According to PET-OMat-S (machine-learned potential), MgZrIrTl [F-43m] has a ΔHf of -0.2 eV/atom.
At the SCAN level, CuIn4 [Pm-3m] (remark: doubtful: it includes the strain energy of another functional's geometry) shows a ΔHf of 0.1 eV/atom.
According to HSE06, Mg4PdAg2 [R-3m] (remark: doubtful: it includes the strain energy of another functional's geometry) has a ΔHf of -0.3 eV/atom.
At the PBEsol level, Pb4ZnS4Se [R3m] shows a ΔHf of -0.4 eV/atom.
According to r2SCAN, Ag5In [P-62m] has a ΔHf of 0.0 eV/atom.
According to HSE06, InSiO3 [P-31m] has a ΔHf of -2.0 eV/atom.
According to LDA, TiIrRhSn [I-4m2] has a ΔHf of -0.7 eV/atom.
At the PBEsol level, TaRu2Pt [I-4m2] shows a ΔHf of -0.4 eV/atom.